Calculated properties

1. tetragonal cesium gold bismuth iodide Cs2AuBiI6 (P4/mmm): LDA (remark: doubtful: it includes the strain energy of another functional's geometry) heat of formation -1.0 eV/atom